Calculated properties

Q: What does LDA give for MgO (Fm-3m)?
A: The Poisson's ratio (Voigt–Reuss–Hill average) is 0.187, the vL (polycrystal) is 9.771 km s⁻¹, the polycrystalline transverse sound velocity is 6.060 km s⁻¹ and the θD from the mean sound velocity is 955.5 K.
In the lab, it shows a Poisson's ratio of 0.18 (cubic), a longitudinal speed of sound of 9.7 km/s (rock salt, polycrystal), a transverse speed of sound of 6.01 km/s (periclase, 298 K, isotropic average from elastic moduli) and a Debye temperature of 950 K (from elastic constants, approximate value).

Task: estimate the revPBE+D3 result for cubic barium dichloride (Fm-3m, no. 225).
Answer: Poisson's ratio (Voigt–Reuss–Hill average) 0.327, vL (polycrystal) 3.523 km s⁻¹, polycrystalline transverse sound velocity 1.785 km s⁻¹ and θD from the mean sound velocity 183.8 K